formula; space group; system; method; result
CrCu3; Pm-3m; on the lattice of CrIr3; r2SCAN; Debye temperature ΘD from the average sound velocity 314.5 K
C5H8F4N2O; C2/c, no. 15; at 1.5 GPa; LDA; theoretical band-gap energy 3.98 eV
Mg2MnN3; P-1, no. 2; -; PBEsol; largest N–ligand distance in the first coordination shell 1.810 Å
LaCaPS; R-3m, no. 166; -; PBEsol; E_f -1.61 eV per atom
GaB2As3; P6_3mc, no. 186; (0001) plane strained biaxially by +0.5%; TM; N(E) within ~0.4 eV of EF 0.079 states/eV per atom
hexagonal NbB2; -; -; r2SCAN; atomic volume 9.2 Å³/atom
Na4LiI5; R-3m; -2% biaxial strain in the (11-20) plane; SevenNet-l3i5 (machine-learned potential); "strain energy Es 2.415 meV atom⁻¹; ⟨σ∥⟩ (tension positive) -0.592 GPa"
Ag3Au5Al6; Amm2, no. 38; at 2.5 GPa; r2SCAN; "lattice parameter along the a axis 4.838 Å; cell parameter along the b axis 4.837 Å; c-axis length 19.27 Å; crystallographic density Dx 10.83 g cm⁻³; average nearest-neighbor distance 2.647 Å; minimum first-shell distance around Al 2.579 Å"